DFT results

Cu3Au-type VIr<sub>3</sub> | HSE06 (remark: doubtful: it includes the strain energy of another functional's geometry) | enthalpy of formation: -0.59 eV/atom
tetragonal K4 Na4 O1 S1 Se2 (I4mm) | LDA (remark: doubtful: it includes the strain energy of another functional's geometry) | enthalpy of formation: -1.14 eV/atom
tetragonal Cl1 La1 O2 Pb1 (I4mm) | HSE06 | enthalpy of formation: -2.44 eV/atom
rhombohedral Hf2 N1 Sn1 (R3m) | OFR2 | enthalpy of formation: -1.16 eV/atom
rhombohedral In2 Pt3 S2 (R-3m) | PBEsol | enthalpy of formation: -0.42 eV/atom
LiCaIrH6 (F-43m) | HSE06 | enthalpy of formation: -0.65 eV/atom
ZnHOF (R3m), started as Cm | SOGGA11 | enthalpy of formation: -1.37 eV/atom
orthorhombic Ag3 Nb1 Se2 Te2 (Cmm2) | HSE06 | enthalpy of formation: -0.46 eV/atom
trigonal Hg1 Mg3 O4 (P3m1) | rMS-RPBEl | enthalpy of formation: -1.84 eV/atom
rhombohedral Al1 As1 B1 N1 (R3m) | PBEsol | enthalpy of formation: -0.60 eV/atom
rhombohedral Al3 Pt1 Ta2 (R-3m) | RPA@r²SCAN | enthalpy of formation: -0.61 eV/atom
tetragonal Cd1 Ga1 Li1 Zn2 (I-4m2) | PBEsol | enthalpy of formation: 0.03 eV/atom
hexagonal aluminium nitride (AlN) (P6<sub>3</sub>/mmc) | HSE06 (remark: doubtful: it includes the strain energy of another functional's geometry) | enthalpy of formation: -1.23 eV/atom; vs expt.: AlN (hexagonal, P63mc): formation enthalpy = -318.6 kJ/mol, or -1.651 eV/atom
tetragonal Ba2 Lu2 O5 (P4/mmm) | r²SCAN+D4 | enthalpy of formation: -3.39 eV/atom
tetragonal B2 Hf1 Ir2 (I4/mmm) | RPA@r²SCAN | enthalpy of formation: -0.66 eV/atom
rhombohedral Nb3 Ta2 V1 (R-3m) | LAK (remark: doubtful: it includes the strain energy of another functional's geometry) | enthalpy of formation: 0.11 eV/atom
tetragonal Al1 Mg1 Zr2 (P4/mmm) | SevenNet-l3i5 (machine-learned potential) | enthalpy of formation: -0.22 eV/atom
tetragonal Hg1 Mg1 Te2 (I-42d) | HSE06 | enthalpy of formation: -0.65 eV/atom
rhombohedral Ge1 In1 Sb1 Te4 (R3m) | rev-vdW-DF2 (remark: doubtful: it includes the strain energy of another functional's geometry) | enthalpy of formation: -0.16 eV/atom
BaAg2Ga3 (P6/mmm) | HSE06 | enthalpy of formation: -0.29 eV/atom
In4B2As3Sb3 (P3m1) | r²SCAN+SOC | enthalpy of formation: 0.24 eV/atom
orthorhombic C1 S2 Y4 (Cmmm) | SevenNet-l3i5 (machine-learned potential) | enthalpy of formation: -1.28 eV/atom
cubic Al8 Co3 Ni1 (Pm-3m) | r²SCAN | enthalpy of formation: -0.26 eV/atom
hexagonal Na1 P1 Sr1 (P-62m) | PBEsol | enthalpy of formation: -0.81 eV/atom